When the aqueous cleavage of the Si-O bond of Si(CH=CH2)(OH)2-OSiH3 (a cluster model of a low-k film or a silane's monolayer) by acid hydrolysis with H3O⁺ (explicit solvation by 3 further H2O, 1 mol dm⁻³ etchant, by an associative mechanism) is calculated with PBE0-D3(BJ)/SMD//B3LYP-D4 (remark: this method missed its lab check; the change with temperature is unreliable; a structure keeps a stray imaginary mode; probably too high, as the hydronium must stay beside the bond), the log₁₀(k_TST/s⁻¹) per bond (80 °C, [etchant] = 1 M) is -1.7 and the log₁₀(k_TST/s⁻¹) per bond (160 °C, [etchant] = 1 M) is -0.9. We ran optB88-vdW//rev-vdW-DF2 on the reaction Zn(C2H5)(acac)* → Zn(acac)* + C2H5* on Rh(111) (acac: acetylacetonate) (remark: this method puts whole depositions too far uphill) and found that its ΔE_r (each adsorbed species calculated separately) is -0.17 eV. We ran DFT (PBEsol) on antisite disorder in CuAl2 (I4/mcm) (long-range order parameter -0.01, where 1 is ordered and 0 random) (remark: the lattice partly rebuilt itself on relaxing; a cell changed shape, which a film might not allow) and found that its typical spacing from one copper atom to the closest other copper atom is 2.51 angstrom, its typical d_NN(Cu→Al) is 2.47 angstrom and its typical spacing from one aluminum atom to the closest other aluminum atom is 2.68 angstrom. We ran HSE06 hybrid DFT on a substitutional arsenic impurity at the oxygen site in alpha-quartz SiO2 (P3221, no. 154) (total magnetization (μB): 0 for q = +3, 1 for q = +2) (remark: it has rearranged away from the named sites; an unsure charge correction; a lower state was found; such values missed their lab check) and found that its full width at half maximum of the emission band at 0 K for electron capture at charge +3 is 0.60 eV. We ran DFT-LDA on Al0.67Sc0.33N (wurtzite), Lu content 12.5% of cation sites (no applied stress, one SQS realization with cell contents Al26Sc16Lu6N48, uniformly poled (one domain)) (remark: not checked against measurements) and found that its elastic constant C11 is 280 GPa, its elastic constant C12 is 165 GPa, its elastic constant C13 is 142 GPa, its elastic constant C33 is 152 GPa and its elastic constant C44 is 107 GPa. We ran RPBE//rev-vdW-DF2 on the SiH2Br2 adsorbate on Mo(111) (remark: the same calculation in rev-vdW-DF2 missed its lab check; some starts fell apart, so it may be short-lived) and found that its chemisorption or physisorption energy (negative if bound) is 0.05 eV and its energy of formation from HBr(g), SiH4(g) and H2(g) is -1.33 eV. We ran r2SCAN meta-GGA on V_O–2Cl complex near the interface of a-Al2O3 on a-InGaZnO4 (depth in a-InGaZnO4 = 0.2 Å, relative to interface 1) (remark: one site in one model; not checked against measurements) and found that its binding energy of 2 Cl relative to free atoms (positive = bound), in charge state +1 before and after is 3.81 eV and its binding energy of 2 Cl relative to free atoms (positive = bound), in charge state 0 before and after is 4.83 eV. We ran ωB97X-D3(BJ) on gaseous WF5(NEt2) (name: (diethylamido)pentafluorotungsten) and found that its Hirshfeld charge on W is 0.89 e, its minimum Hirshfeld atomic charge q(F) is -0.23 e, its maximum F partial atomic charge (Hirshfeld) is -0.18 e and its Hirshfeld partial charge on the diethylamino group is 0.10 e. We ran PBEsol on r2SCAN+rVV10 geometries on a rocksalt MgO/BeO (110) superlattice (2/1 cation-plane stacking, stress-free, P21/m, pseudocubic a ≤ b) (remark: not checked against measurements) and found that its a-axis Born effective charge averaged over the O atoms is -1.93 e, its average Born dynamical charge of O along b is -1.93 e and its site-averaged BEC of O along c is -1.90 e. When the formation of Si(OH)(SiH3)3 and H2 from H2O and SiH(SiH3)3 in aqueous solution (1 M undissociated species in pure water, implicit solvent only) is calculated with ωB97M-V/SMD//B3LYP-D4 (remark: checked against only a few measurements), the Gibbs free energy change for the reaction at 25 °C is -34.3 kJ mol⁻¹ and the reaction electronic energy is -20.8 kJ mol⁻¹. We ran r2SCAN meta-GGA on hcp-Ru STGB (11-23)[1-100] with W solute (Ru-site substitution at the site of greatest compression, GB area per solute 0.83 nm²) (remark: this method missed its lab check) and found that its segregation energy relative to a substitutional site in bulk Ru (negative = favorable segregation) is -0.03 eV. When the reaction Hf* + 4 Cl* + 3 H2(g) → Hf vacancy + HfH3Cl(g) + 3 HCl(g) at a top Hf atom (originally bonded to 4 O and 3 Cl) on Cl-terminated m-HfO2(-111) (9.2 Cl nm⁻²) (surface area of 1.31 nm² per cell) is calculated with rev-vdW-DF2//r2SCAN+rVV10 (remark: r2SCAN+rVV10 missed its lab check on which materials etch; includes the strain of a crowded layer; may include a rearrangement of the surface), the energy of the overall reaction per atom removed is 7.09 eV. We ran PBE0-D3(BJ) on gaseous Ti(nBu)Cl3 and found that its Ti-C bond length (central atom to ligand) is 2.020 angstrom, its Ti-Cl bond length (central atom to ligand) is 2.183 angstrom, its partial charge on the central Ti from IAO population analysis is 1.24 e and its Q_Bader of the central Ti is 2.00 e. We ran RPBE//rev-vdW-DF2 on the reaction Al(C2H5)2(Cp)* → Al(C2H5)(Cp)* + C2H5* on Al-terminated γ-TiAl(110) (remark: no saddle was found on the path; the reactant is unbound in this method, so this means little) and found that its activation energy along the proposed path, from the adsorbed reactant is 0.00 eV. When the model's 24 O atoms bonded to two Si in the amorphous SiO2 on the channel's lower face in a stack of HfO2/SiO2 gate stack on Si(110) is calculated with PBEsol on HSE06 geometries (remark: atoms' shifts narrowly missed their lab check; one small model of the interface; includes this model's interface dipole), the average oxygen 1s binding-energy shift without final-state effects, measured from the mean line position inside the amorphous SiO2 on the channel's upper surface is -0.20 eV, the minimum initial-state O 1s core-level shift relative to the mean binding energy inside the amorphous SiO2 on the top surface of the channel is -0.63 eV and the O 1s initial-state CLS, maximum (ref. mean line inside a-SiO2 on top channel face) is 0.22 eV. When HF-mediated Si–O bond scission in the SiO2 model cluster Si(OSiH3)(OH)2-OSiH3 in water (explicit solvation by 3 further H2O, 1 mol dm⁻³ etchant, by an associative mechanism) is calculated with DLPNO-CCSD(T)/CBS//B3LYP-D4 plus ωB97M-V/SMD solvation (remark: this method missed its lab check; in ωB97M-V/SMD it lies below a neighboring minimum, so is no barrier from that side), the G_rel of the 2nd TS (H transfer, 25 °C, reference: reactants at infinite separation) is 51.9 kJ mol⁻¹. We ran PBEsol ΔSCF on r2SCAN+rVV10 geometries on a surface In atom (bonded to 4 O; 4.2 Å below the adsorbate-free surface's top heavy atom) beside reacted F2 (split into F (on Ga and Zn) and F (on Zn)) on clean surface of InGaZnO4 in the amorphous phase (adsorbed at a surface density of 0.86 × 10¹⁴ per cm²) (remark: its lab check passed, but had no case like this; one small patch, and a learned potential made the glass; other products may be lower) and found that its In 3d5/2 CLS relative to the substrate component is 0.23 eV. We ran HSE06+D3(BJ)//r2SCAN+rVV10 on a 4-atom cobalt nucleus on the clean MgO(100) surface (no reaction with the surface) (remark: the same calculation in r2SCAN+rVV10 missed its lab check; the program warned about an electronic state; the flat form isn't level) and found that its energy of the heaped or upright form less the flat-lying form is -0.21 eV. When the vacancy-silicon pair (V(C)–Si(C)) in 4H-SiC (4H polytype, charge -1, spin 1/2, on the quasi-cubic site of C and the quasi-cubic site of C, about C1 symmetry, nucleus: Si with 4 Si at 2.17 to 2.22 Å, part of the defect, 3.35 Å from the atom with the most spin) is calculated with HSE06 hybrid DFT (remark: the isotropic part lacks core polarization), the eigenvalue of A(²⁹Si) closest to zero is 3.44 MHz, the middle principal silicon-29 HFC value by magnitude is 3.56 MHz and the silicon-29 hyperfine interaction along the principal axis of strongest coupling is 5.01 MHz. We ran r2SCAN+rVV10 on the etch step (*Ge)(*GeH)(*Si)Si(OH) + HF(g) + H2O(g) → (*Ge)(*GeH)SiF(OH) + *SiH + H2O(g) (HF breaking the Si-Si back bond, with H2O as the proton's relay) on slab of Si0.5Ge0.5(100) with OH and H bonded to the Si and Ge atoms of each dimer, respectively, on alternating sides of the row (silicon atom with starting bonds of 1.66 Å to oxygen, 2.36 Å to silicon and 2.40 and 2.47 Å to germanium, losing the 2.36 Å bond, 1.22 nm² simulation cell) (remark: its k-points omit Γ, so the gap may be too wide; one random arrangement of the alloy; other bonds change too) and found that its E_HOMO of the reacted slab (E_vac = 0, any gas product removed) is -4.84 eV and its vacuum-referenced energy of the slab's lowest unoccupied state after reaction and desorption of any volatile product is -3.17 eV. When one Ne atom in amorphous SiOCN with 11 at.% H (Si40O40N18C10H14 model) (lowest-energy solute site in one amorphous cell, centred 2.91 Å from the nearest atom of the solute-free host, minimum solute–host separation r(Ne–H) = 2.91 Å) is calculated with PBE0-D3(BJ) on r2SCAN+rVV10 geometries (remark: not checked against measurements; the glass is a bond-switching model), the incorporation energy relative to the isolated gas species (negative if bound) is -0.09 eV. We ran ωB97X-D3(BJ) on the addition VOCl3(g) + CH3OH(g) → V(CH3O)(OH)Cl3(g) and found that its ΔS‡ (298 K, 1 bar, singlet path, vs. separated reactants) is -159.0 J/(mol K) and its zero-point vibrational energy contribution to the enthalpy of activation from separated reactants along the singlet path is -8.1 kJ mol⁻¹. We ran ωB97X-D3(BJ) on gaseous SiMe3(OAc) (name: (acetato)trimethylsilane) and found that its Hirshfeld charge on Si is 0.45 e, its Hirshfeld fragment charge per coordinated methyl group is -0.08 e and its Hirshfeld charge on the acetato ligand is -0.21 e. We ran ωB97M-V/SMD//B3LYP-D4 on the second transition state in the aqueous oxidation of the Si-C bond of Si(OH)3-CH3 (a cluster model of a low-k organosilicate) by H2O2 with F⁻ (3 further explicit waters, etchant at 1 mol/L, its parts already together, multistep oxidation; at this point: C-O forms, Si-C breaks, O-O breaks and H transfer) (remark: probably too high, as this functional overestimates saddles with a long O-O bond) and found that its Wiberg bond order between the central Si and the leaving C is 0.46, its q_IAO(central Si) is 1.82 e and its IAO charge q(C) of the leaving atom is -0.77 e. When the reaction Ir(acac)* + O* → Ir(CH3C(O)CC(CH3)O)* + OH* on Ir(111) (acac: acetylacetonate) is calculated with r2SCAN+rVV10//rev-vdW-DF2 (remark: the same calculation in rev-vdW-DF2 missed its lab check), the activation barrier from reactants adsorbed at infinite separation is 1.00 eV. We ran RPBE//rev-vdW-DF2 on the reaction Mo(N(CH3)2)3(NH)* → Mo(HN(CH3)2)(N(CH3)2)2N* on Mo/N-terminated β-Mo2N(001) (remark: this method puts whole depositions too far uphill) and found that its ΔE_r (each adsorbed species calculated separately) is -0.16 eV. When a single gas-phase pair of neutral V and Sr atoms (lowest-energy state found, with respect to the isolated atoms) is calculated with scalar-relativistic CCSD(T) (remark: not checked against measurements; less sure, as one determinant describes the pair poorly), the energy relative to the separated atoms at R = 1.3 Å is 35.56 eV, the energy relative to the separated atoms at R = 1.8 Å is 4.842 eV, the energy relative to the separated atoms at R = 2 Å is 2.382 eV, the energy relative to the separated atoms at R = 2.2 Å is 1.311 eV and the energy relative to the separated atoms at R = 2.6 Å is 0.593 eV. We ran one-shot HSE06 on r2SCAN+rVV10 orbitals and geometries on an unsupported (101) nanosheet comprising 8 cationic layers of orthorhombic Pca21-ZrO2 (polarization along c, per 37 Å² cell: 2 H2O on each side, 1 H⁺ removed from the positive side and added to the negative side) (remark: this method missed its lab check; sensitive to the arrangement of H; the k-mesh can miss a band edge) and found that its ionisation energy I from bulk E_v at the surface with positive bound charge is 7.43 eV and its ionization energy from the bulk VBM at the negative polar surface is 6.42 eV. We ran r2SCAN + SOC + Boltzmann transport with a constant relaxation time on C40 TaSi2 (P6222, no. 180) (at the r2SCAN equilibrium geometry) (remark: the same calculation in r2SCAN missed its lab check on Hall coefficients for a constant mean free path; the mean Hall coefficient's sign depends on the scattering that is assumed) and found that its initial slope dρ_H/dB of the ordinary Hall resistivity for B ∥ a at 295 K (negative if electron-like) is -1.79 ×10⁻¹⁰ m³/C, its 295 K low-field ordinary Hall coefficient (B along c, electrons negative, holes positive) is 2.61 ×10⁻¹⁰ m³/C and its ordinary Hall effect (OHE) coefficient averaged over orientations at 295 K (weak field, negative for electrons) is -0.325 ×10⁻¹⁰ m³/C. We ran DFT-LDA on a stack of MoSe2, WSe2 and WSe2 (bottom to top) in AbA CaC BcB stacking (bottom-up stacking notation, uppercase anions, strained into a commensurate 1×1 cell) (remark: not checked against measurements; the LDA lacks long-range dispersion) and found that its binding energy per interface between layers is 12.63 meV/Å^2. We ran r2SCAN+rVV10 on rutile TiO2 with 1 Sc for Ti and 1 Ta for Ti in 16 formula units (lowest arrangement found, stress-free, space group Fmm2, the ideal rutile cell's axes a ≤ b) (remark: not checked against measurements; functionals disagree on how polar it is; the cell is polar, so this may be a frozen ferroelectric's response; its symmetry isn't settled; undoped rutile TiO2 comes out much too soft; includes local shifts around the defects) and found that its point-charge polarization with formal ionic charges is 2.9 μC/cm². We ran one-shot HSE06 on r2SCAN+rVV10 orbitals and geometries on a freestanding anatase-phase (I41/amd) TiO2 nanosheet with (112) faces and 6 cation layers (adsorbate density 3 HF/29 Å² on each face) (remark: this method missed its lab check; some molecules are loosely bound and turn easily; sensitive to the arrangement of H; the k-mesh can miss a band edge) and found that its ionization energy from the bulk VBM averaged over both surfaces is 8.79 eV.